Computed values

rhombohedral Al3Au8 in No. 167 | r2SCAN meta-GGA | single-crystal elastic constant C11 194 GPa | single-crystal elastic constant C12 127 GPa | single-crystal elastic constant C13 110 GPa | single-crystal elastic constant C33 213 GPa | single-crystal elastic constant C44 36.1 GPa | single-crystal elastic constant C14 1.2 GPa
monoclinic Ga4Zn2La3 in No. 12 | r2SCAN meta-GGA | intraband plasma frequency 2.59 eV | Fermi-surface rms average of v_F 3.30 ×10⁵ m/s | ρ_0 × λ 27.0 ×10⁻¹⁶ Ω m² | ħω_p,min 2.02 eV | maximum plasma frequency 2.89 eV | resistivity × MFP along the best axis 21.9 ×10⁻¹⁶ Ω m²
tetragonal TiMgCu2S4 in No. 121 | r2SCAN meta-GGA | B/G 3.56 | longitudinal speed of sound 5.54 km/s | speed of sound (transverse waves) 2.50 km/s | Debye sound velocity v_D 2.82 km/s | T_Debye 312 K | minimum lattice thermal conductivity κ_min 0.81 W/mK
monoclinic WP4O12 in No. 12 | r2SCAN+U | 5d orbital population per W atom (occupied states) 3.5 | occupied W 5d band centre relative to the VBM -3.86 eV | 3p orbital population per P atom (occupied states) 1.0 | occupied P 3p band centre relative to the VBM -6.77 eV | 2p orbital population per O atom (occupied states) 4.8 | occupied O 2p band centre relative to the VBM -4.50 eV
rhombohedral BiTlSe2 in No. 166 | r2SCAN+rVV10 | splitting of the top two valence bands 1.45 eV
CaAu2Sb in Pmmm | r2SCAN meta-GGA | heat of formation -0.60 eV atom⁻¹
cubic VFrN2 in No. 227 | r2SCAN meta-GGA | average net Bader charge per Fr atom 0.80 e | average net Bader charge per V atom 1.96 e | average net Bader charge per N atom -1.38 e
triclinic C7H7N5O2S in No. 2 | r2SCAN+rVV10 | EFG V_zz (S) 2.70 ×10²¹ V/m² | asymmetry parameter of the electric field gradient at S 0.36 | S quadrupolar coupling constant C_Q (absolute value) 4.53 MHz | position of the highest-frequency peak in the sulfur NQR spectrum 2.32 MHz
hexagonal ZnAuBa in No. 187 | r2SCAN meta-GGA | volume per atom 27.9 Å³/atom
rhombohedral NpY3Na3S8 in No. 166 | r2SCAN meta-GGA | spacing between the uppermost valence band and the next one of like spin 0.02 eV
YAg8Al4 in I4/mmm | r2SCAN meta-GGA | R at λ = 450 nm 54 % | R at λ = 550 nm 55 % | R at λ = 633 nm 67 % | R at λ = 650 nm 68 %
monoclinic SnF3 in No. 15 | r2SCAN meta-GGA | single-crystal elastic constant C44 23.7 GPa | single-crystal elastic constant C55 33.5 GPa | single-crystal elastic constant C66 15.2 GPa | single-crystal elastic constant C15 -6.4 GPa | single-crystal elastic constant C25 14.7 GPa | single-crystal elastic constant C35 11.5 GPa
monoclinic WYb2O6 in No. 13 | r2SCAN meta-GGA | m*_DOS (electrons) 13 m_0 | effective density of states in the conduction band at 300 K 1.2e+21 cm^-3 | ΔE to next CB (same spin) 0.00 eV | energy separation to the opposite-spin conduction band minimum 2.47 eV | m_h* 11 m_0 | m_dh* 5.7 m_0
monoclinic Y4GeSb2Te in No. 10 | r2SCAN+rVV10 | Y 4d PDOS at E_F (states/eV/Y atom) 0.17 | Ge 4s PDOS at E_F (states/eV/Ge atom) 0.001 | Ge 4p PDOS at E_F (states/eV/Ge atom) 0.21 | Sb 5s PDOS at E_F (states/eV/Sb atom) 0.001 | Sb 5p PDOS at E_F (states/eV/Sb atom) 0.11 | Te 5s PDOS at E_F (states/eV/Te atom) 0.00
tetragonal Al4RhFe3 in No. 123 | r2SCAN meta-GGA | maximum spin moment within an atomic sphere 2.24 μB
cubic KAt in No. 225 | HSE06 hybrid DFT | theoretical energy gap 3.94 eV
Rb3NpO4 in P2/c | r2SCAN+U | magnetic moment per atom 0.25 μB per atom
orthorhombic TiAs2 in No. 62 | r2SCAN meta-GGA | unscreened Drude plasma frequency ħω_p 1.89 eV | lowest bare plasma energy over all polarisations 1.35 eV | lowest plasmon excitation energy 19.78 eV | opaque-surface solar absorptance α_sol 45 % | visible light transmittance of a 10 nm film 14 % | width of the hyperbolic region 0.00 eV
tetragonal Sn2Y2Sr2O in No. 139 | r2SCAN meta-GGA | Im ε_inter at ħω = 3 eV 7.5 | Im ε_inter at ħω = 5 eV 7.0
monoclinic CoZnF4 in No. 15 | r2SCAN+U | compression modulus 56 GPa
tetragonal Pd2MgLa3 in No. 123 | r2SCAN meta-GGA | EFG V_zz (Mg) 0.13 ×10²¹ V/m² | asymmetry parameter of the electric field gradient at Mg 0.00 | Mg quadrupolar coupling constant C_Q (absolute value) 0.626 MHz | position of the highest-frequency peak in the magnesium NQR spectrum 0.188 MHz | EFG V_zz (Pd) -0.92 ×10²¹ V/m² | asymmetry parameter of the electric field gradient at Pd 0.00
monoclinic CrTb2N4 in No. 11 | r2SCAN meta-GGA | m*_DOS (electrons) 2.3 m_0 | effective density of states in the conduction band at 300 K 8.7e+19 cm^-3 | energy separation to the next conduction band 0.40 eV | m_h* 1.6 m_0 | m_dh* 2.9 m_0 | effective density of states in the valence band at 300 K 1.2e+20 cm^-3
hexagonal IrCoNb in No. 194, 193Ir Mössbauer effect | r2SCAN meta-GGA | Ir isomer shift relative to Ir metal 1.07 mm/s
K2Au in I4/mcm | r2SCAN meta-GGA | wavelength of the reflectance dip 480 nm | reflectivity at the bottom of the spectral dip 16 %
tetragonal Zr2EuBaO6 in No. 123 | r2SCAN meta-GGA | m*_DOS (electrons) 0.69 m_0 | effective density of states in the conduction band at 300 K 1.4e+19 cm^-3 | ΔE to next CB (same spin) 0.00 eV | energy separation to the opposite-spin conduction band minimum 0.10 eV | m_dh* 43 m_0 | effective density of states in the valence band at 300 K 7.1e+21 cm^-3
monoclinic PuMn2Na3Se6 in No. 12 | r2SCAN meta-GGA | Mn-site μ_spin magnitude (incl. SOC) 4.19 μB | Pu-site μ_spin magnitude (incl. SOC) 4.17 μB | spin contribution to the total magnetic moment with SOC 12.88 μB per formula unit
cubic Be22Tc in No. 227 | r2SCAN meta-GGA | heat of formation -0.08 eV atom⁻¹
tetragonal Ni4BP in No. 123 | r2SCAN meta-GGA | unscreened Drude plasma frequency ħω_p 5.77 eV | lowest bare plasma energy over all polarisations 5.24 eV | lowest plasmon excitation energy 19.27 eV | Q_LSP (−ε′/ε″) at 633 nm 0.29 | opaque-surface solar absorptance α_sol 37 % | visible light transmittance of a 10 nm film 31 %
orthorhombic NiHfB4 in No. 55 | r2SCAN meta-GGA | Hf 5d PDOS at E_F (states/eV/Hf atom) 0.32 | Ni 3d PDOS at E_F (states/eV/Ni atom) 0.73 | B 2p PDOS at E_F (states/eV/B atom) 0.16
Li6Pu2O7 in P-1 | r2SCAN shifted to the HSE06 gap | RI at 589 nm (26° from the c axis) 1.77 | refractive index at 589 nm in a direction 29° from the a axis 1.93 | refractive index at 589 nm in a direction 16° from the b axis 2.03
orthorhombic GeSF2 in No. 52 | r2SCAN+rVV10 | theoretical minimum direct band gap 3.42 eV
KCaPSe4 in P21/m | r2SCAN+rVV10 | volume per atom 27.8 Å³/atom